When BaCu2SnSe4 (Ama2) is calculated with r²SCAN+rVV10, the energy of formation is -0.87 eV per atom.

When a chemically disordered alloy of Cr0.75Fe2.25C (Pnma) is calculated with r²SCAN, the energy of formation is 0.17 eV per atom.

We ran r²SCAN on wurtzite-stannite Cu2ZnSiSe4 and found that its energy of formation is -0.49 eV per atom.

When NiAs-type ScTe is calculated with r²SCAN+rVV10, the energy of formation is -1.36 eV per atom.

When Bi2NiO6 (P42/mnm) is calculated with r²SCAN, the energy of formation is -0.98 eV per atom.

We ran r²SCAN on Rh3Te4 (C2/m) and found that its energy of formation is -0.43 eV per atom.

When CaGe(PO4)2 (C2/c) is calculated with r²SCAN, the energy of formation is -2.52 eV per atom.

When a chemically disordered alloy of Ta0.75Ho0.25B2 (P6/mmm) is calculated with r²SCAN, the energy of formation is -0.73 eV per atom.

We ran r²SCAN on Ba3Pd20O40 (Cm) and found that its energy of formation is -0.78 eV per atom.

When BaAg2SiSe4 (I-42m) is calculated with r²SCAN+rVV10, the energy of formation is -0.92 eV per atom.

We ran r²SCAN+rVV10 on Ge2Te3 (R-3m) and found that its energy of formation is -0.01 eV per atom.

When a chemically disordered alloy of (Mg0.9285Ni0.0715)2Si (Fm-3m) is calculated with r²SCAN, the energy of formation is -0.14 eV per atom.